Q: What does DFT-r2SCAN give for scheelite-type lanthanum arsenate?
A: The incompressibility is 137 GPa.

Q: What does r²SCAN+rVV10 give for KTaW8Se6S12 (P63/mmc)?
A: The incompressibility is 34 GPa.